SiC (F-43m), P substituting for Si at the Si-core Lomer edge dislocation, Burgers vector 1/2⟨110⟩, line along ⟨110⟩, glide plane (001), core structure: 5/7 ring, one defect per 12.3 Å of line; dielectric-dependent r²SCAN hybrid on r²SCAN geometries (remark: the same calculation in r2SCAN missed its lab check in Si; the crystal between the cell's cores is strongly sheared); binding energy to the dislocation (positive if they attract, charge +1) 0.85 eV
GaAs (F-43m), Sn on Ga's site at the Ga core of the Frank partial of vacancy type, Burgers vector 1/3⟨111⟩, line along ⟨110⟩, fault plane (111), lowest core structure found, one defect per 16.0 Å of line; HSE06 on r²SCAN geometries (remark: the same calculation in r2SCAN missed its lab check in Si; includes the potential of a charged line, which depends on the cell); binding energy to the dislocation (positive if they attract, charge +1) 0.43 eV